Au3CuIn [Pmmn]; r2SCAN+SOC; volume per atom 18.2 Å3/atom
Mg3CdZn3O7 [R3m], point defect V_Mg^× (site 1 of 3), 42-atom cell; GGA-PBEsol (remark: doubtful: the moment doesn't fit the electron count, so bands are partly filled on this k-mesh); net spin magnetic moment per cell 1.75 μB; maximum atom-resolved spin moment 0.385 μB
(010)-oriented LaAuS2 surface [C2/m], 6.9 Å film; MACE-MPA-0 (machine-learned potential); specific surface energy 0.51 J/m²
BaSrPt4GeSb3 [I2_12_12_1]; SevenNet-l3i5 (machine-learned potential); ω_max(Γ) of the simulation cell 168.3 cm⁻¹
Rb2Cu2HfTe4 [C2/m]; r²SCAN; formation enthalpy -0.84 eV/atom
(110)-oriented Hf4PdCu surface [P4/mmm], 6.7 Å film; GGA-PBEsol; electronic DOS in a window of about ±0.2 eV centered on the Fermi energy 1.091 states/eV per atom
In6Se3S2 [C2/m], point defect V_In^× (next to 3 S), 33-atom cell; HSE12 (remark: doubtful); electronic DOS in a window of about ±0.4 eV centered on the Fermi energy 0.128 states/eV per atom
ScAsTe [P4/nmm]; HSE (remark: doubtful: it includes the strain energy of another functional's geometry); formation enthalpy -1.11 eV/atom